YOs$_2$B$_2$ in Fddd, No. 70 | DFT (PBEsol) | net magnetic moment μ 0.0 μ_B/atom
SrPtCd in Pnma, No. 62 | DFT (PBE) | net magnetic moment μ 0.0 μ_B/atom
GdPdZn in P-62m | r2SCAN meta-GGA | net magnetic moment μ 0.0 μ_B/atom
SmIrSi in I4$_1$md, No. 109 | r2SCAN meta-GGA (remark: 4f moments left out) | net magnetic moment μ 0.0 μ_B/atom
lithium yttrium bromide in C2/m, No. 12 | r²SCAN+rVV10 | net magnetic moment μ 0.0 μ_B/atom
SrAl$_2$Ge$_2$ in P$\bar{3}$m1, No. 164 | r²SCAN+rVV10 | net magnetic moment μ 0.0 μ_B/atom
LiTlF$_4$ in I4$_1$/a, No. 88 | r²SCAN+rVV10 | net magnetic moment μ 0.0 μ_B/atom
CaRhSi in P2$_1$3, No. 198 | r2SCAN meta-GGA | net magnetic moment μ 0.0 μ_B/atom